compound	space group	case	functional	result
Ga2NSb	Pmc21	-1.2% [100] uniaxial strain	optPBE-vdW	density of states within about 0.2 eV of the Fermi level 0.246 states/eV per atom; energy relative to the unstrained cell 0.641 meV/atom; uniaxial stress, positive in tension -0.910 GPa
Ba2ZnH6	P-3m1	+1.2% biaxial strain in the (0001) plane	HSE06	theoretical band gap 2.43 eV